Calculated properties

We ran PET-OMat-S (machine-learned potential) on a neutral Mg-on-Al antisite in MgAg6Al (P4/mmm) (32-atom cell, from the pure elements) and found that its energy of formation is -0.39 eV.
We ran DFT-PBEsol on Cl on the O site (next to 2 Ti) in Ba3 O9 Pb1 Ti2 (P-3m1, No. 164) (1 out of 18) and found that its a is 5.838 angstrom, its c-axis lattice parameter is 7.190 angstrom, its average nearest-neighbor distance at the 2-coordinate dopant site is 2.468 angstrom and its change in average atomic volume is 5.963 %.
We ran RPA@r²SCAN on Al6 As1 N5 (P31m, No. 157) and found that its E_f is -1.27 eV/atom.
When Au2 Nb1(10-10) surface (P6/mmm, No. 191) (4.0 Å thick layer) is calculated with DFT-HSE06, the work function is 5.33 eV.
We ran DFT-HSE06 on Al1 As3 Ga3 Sb1 (Cm, No. 8) and found that its Ga–neighbour distance averaged over the 4 closest atoms is 2.510 angstrom and its Al–neighbour distance averaged over the 4 closest atoms is 2.516 angstrom.
We ran DD-RSH-CAM on Bi on the Mg site (site 2 of 3) in Cd3 Mg3 S1 Se5 (Cm, No. 8) (1 out of 9) and found that its calculated widest gap in the density of states around EF is 1.518 eV, its calculated electronic gap between occupied and empty levels is 1.340 eV, its total magnetic moment per cell is 1 μB and its maximum site-projected spin moment is 0.363 μB.
We ran DFT-PBEsol on Ba on the La site in B1 La1 Pt2 (P3212, No. 153) (1 out of 9) and found that its mean density of states in a window of roughly ±0.4 eV centred on EF is 0.324 states/eV per atom.
We ran PET-MAD-S 1.6+D3(BJ) (machine-learned potential) on Li1 Rb2 Sb1 (Cmcm, No. 63) and found that its cell volume per atom is 38.2 Å3/atom.